First-principles data

Within HSE06, KZnAs [P2_13] is found to have a computed band-gap energy of 1.48 eV.
Within DD-RSH-CAM with spin-orbit coupling, Rb2AgAs [Cmcm] is found to have a computed band-gap energy of 2.20 eV.
Within HSE06, KBa3MgSb3 [Pm] is found to have a computed band-gap energy of 1.35 eV.
SrAuGa2Si [I4mm] was studied in PBE, where its computed band-gap energy equals 0.00 eV.
Te4Se5 [C2] was studied in HSE06, where its computed band-gap energy equals 1.07 eV.
Ca2Ni3Ru3B4 [P6/mmm] was studied in r2SCAN, where its computed band-gap energy equals 0.00 eV.
ferruccite (sodium borofluoride) [Cmcm] was studied in DD-r²SCANH, where its computed band-gap energy equals 15.54 eV.
Li11BiO8 [P-1] was studied in HSE06, where its computed band-gap energy equals 3.40 eV.